Computed values

* amorphous SiO2 with 4.1 OH per nm², band of the O-H stretch of OH bonded to Si (2 modes per cell) at the reacting site after the step O-H* + O-HfBr3* → (O)2HfBr2* + HBr (earlier: HfBr4 binds at O-H and loses Br as HBr), 1.5 nm² cell: rev-vdW-DF2 (remark: one small patch, and a learned potential made the glass; the product may have lower forms) average bond length for the stretching mode 0.972 angstrom